DFT results

Compound, Functional, Remark, "Formation energy (against W(s), HF(g), H2O(g) and H2(g)) [eV]"
W(OH)F4 adsorbed on W(110), r2SCAN+rVV10//rev-vdW-DF2, the same calculation in rev-vdW-DF2 missed its lab check, -5.49